Simulation summary

When La₂NiGaC (space group P4/mmm, no. 123) is calculated with DFT-HSE06 (remark: without LO-TO splitting), the highest optical phonon frequency at Γ is 778 cm-1.